With TM, we obtain for Ti₂GaN MAX phase a mean density of states in a window of roughly ±0.4 eV centred on EF of 0.427 states/eV per atom.

Calculations on TaW₃Se₆Te₂ (space group P6̄m2, no. 187) with LDA yield a mean density of states in a window of roughly ±0.4 eV centred on EF of 0.215 states/eV per atom.